Compound	Space group	System	Theory	Result
A15 Nb3Al	Pm-3n	Mg substituting for Nb, 1 in 24	r2SCAN meta-GGA	lattice constant a 5.192 Å; mean distance from the doped site to its 14 nearest neighbours 3.062 Å; change in volume per atom 0.513 %
Sc2C3N6	R-3c	B-for-C substitution (B_C), 1/12 substitution	HSE06 hybrid DFT	lattice constant a 5.988 Å; lattice constant c 28.95 Å; mean distance from the doped site to its 2 nearest neighbours 1.320 Å; change in volume per atom 0.266 %
Mo2Ga2C	P63/mmc	Ge substituting for Ga, 1 in 16	r2SCAN meta-GGA	lattice constant a 3.052 Å; lattice constant c 17.90 Å; mean distance from the doped site to its 10 nearest neighbours 2.876 Å; change in volume per atom 0.155 %
CaSrPI	R3m	La-for-Ca substitution (La_Ca), 1/7 substitution	r2SCAN meta-GGA	lattice constant a 4.413 Å; lattice constant c 22.93 Å; mean distance from the doped site to its 3 nearest neighbours 2.879 Å; change in volume per atom -0.202 %